{"compound": "layered hexagonal (held flat) AlN with B on 8.33% of the cation sites and Lu on 8.33% of the cation sites", "system": "stress-free, one quasi-random Al40B4Lu4N48 cell", "method": "r2SCAN+rVV10", "mean atomic charge of Al from Bader analysis [e]": 2.52, "mean atomic charge of B from Bader analysis [e]": 2.21, "mean atomic charge of Lu from Bader analysis [e]": 1.92, "mean atomic charge of N from Bader analysis [e]": -2.44}
{"compound": "a-HfO₂ with an OH site density of 6.7 sites/nm²", "system": "reaction O-H* + Hf(MeCp)2Me2 → O-Hf(MeCp)Me2* + MeCpH (Hf(MeCp)2Me2 = dimethylbis(methylcyclopentadienyl)hafnium) at a full inhibitor layer of butanethiol (bound by BuSH + OH* → C4H9S* + H2O; 3.3 per nm²), less one molecule per cell,, 1.19 nm² surface unit cell", "method": "rev-vdW-DF2//r2SCAN+rVV10", "remark": "not checked against measurements; one patch of a glass that a learned potential made; the separated products may be too high", "net reaction energy with reactants and products at infinite separation [eV]": -0.37}
{"compound": "Pca2_1 ZrO₂:(Y,Ga) with 6.25% Y and 6.25% Ga on the cation sublattice and 3.12% charge-compensating V_O on the O sublattice", "system": "fully relaxed, single Zr₂₈Y₂Ga₂O₆₂ SQS", "method": "r2SCAN+rVV10", "V/N_cation [Å3]": 34.00, "d_polar, anion average, referenced to fluorite sites [angstrom]": 0.225}
{"compound": "amorphous SiO₂ with free OH at a surface density of 1.4 groups/nm²", "system": "recoil ejection of OH from the surface, outward momentum normal to the surface imparted to the entire OH moiety, attached via 1 O–Si bond with its O lying 0.11 Å beneath the topmost atom, 1.45 nm² simulation cell, 0 K", "method": "r2SCAN+rVV10 on r2SCAN geometries", "remark": "not checked against measurements; a learned potential made the glass", "unrelaxed removal energy of neutral OH (all atoms fixed) [eV]": 5.91}